Simulation summary

* aqueous [Ge(H2PO4)2(OH)3]⁻, trigonal bipyramidal, singlet, ligand bound by 2 phosphoryl O, protonated at phosphoryl O ×4; ligand, in any protonation state: phosphate: B3LYP-D4/C-PCM with no outer waters shortest Ge–phosphoryl O bond distance 1.930 Å, longest bond length from Ge to the ligand's phosphoryl O 1.947 Å, shortest Ge–OH bond length 1.780 Å, longest Ge–OH bond 1.812 Å